| compound | symmetry | system | functional | remark | result | experiment |
|---|---|---|---|---|---|---|
| BiSbSeTe₂ | P2/m | - | PET-OMAD-S+D3(BJ) (machine-learned potential) | without LO-TO splitting | top optical phonon 165 cm⁻¹ | - |
| Ni-Ir compound Ni₂Ir | P-6m2 | - | LDA | - | net moment 0.25 μB per atom | - |
| Mg₃Se₂Te | Imm2 | - | r2SCAN | - | energy of formation -1.32 eV per atom | - |
| strontium hexafluorozirconate | Fm-3m | - | PBEsol | doubtful | mean electron mass 3.11 electron masses | - |
| indium(III) nitride | - | ε = -2.4% along [11-20], all other strain components zero | HSE06 | - | calculated band gap 0.75 eV | unstrained InN (P63mc): band gap 0.7 eV (approximate) |
| wurtzite boron monophosphide | P6₃mc | biaxial ε_∥ = -2%, (0001) plane | r2SCAN | - | energy relative to the unstrained cell 15.05 meV/atom; mean in-plane stress, positive in tension -10.58 GPa | - |
| Mg4La2AlInO2 | I4/mmm | - | PBEsol | - | elastic constant C33 180.9 GPa; elastic constant C44 48.49 GPa; Poisson's ratio (Hill average) 0.233; longitudinal speed of sound in a polycrystal 5.311 km/s; transverse speed of sound in a polycrystal 3.135 km/s; elastic Debye temperature 379.9 K | - |
| LaCuO₂ (lanthanum copper oxide) | P6₃/mmc | biaxial ε_∥ = +1%, (0001) plane | PBE0 | - | calculated smallest direct gap 4.674 eV | - |
| In₂GaAsP₂ | Imm2 | - | HSE06 | - | calculated smallest direct gap 1.300 eV | - |
| In₂Al₃As₃P₂ | Imm2 | - | DD-PBE0 | - | calculated band gap 1.75 eV | - |
| calcium metavanadate | C2/m | biaxial ε_∥ = -4.5%, (001) plane | r2SCAN | doubtful: two programs disagree under PBEsol | volume 13.6 Å³ per atom | - |
| AgInAt₄ | I-4 | biaxial ε_∥ = -0.8%, (001) plane | PBEsol | - | volume 42.1 Å³ per atom | - |
| BaY2O4 | Fd-3m | +2.25% biaxial strain in the (110) plane | HSE06+BSE | - | refractive index at 589 nm with excitons 2.029 | - |
| YZr₂N₃ (yttrium zirconium nitride) | P-3m1 | - | HSE03+SOC | - | density of states within about 0.2 eV of the Fermi level 0.242 states/eV per atom | - |
| ScB2C2 | I4/mcm | - | PBEsol | - | density of states within about 0.2 eV of the Fermi level 0.216 states/eV per atom; shear modulus (Hill average) 104.9 GPa; Young's modulus (Hill average) 266.1 GPa; elastic constant C11 557.9 GPa; elastic constant C12 288.4 GPa; elastic constant C13 24.52 GPa | - |
| CdZn₃S₃Se | R3m | - | r2SCAN | - | lattice constant a 7.902 Å; lattice constant c 9.631 Å; density 4.627 g/cm³; mean distance to the nearest neighbour 2.386 Å | - |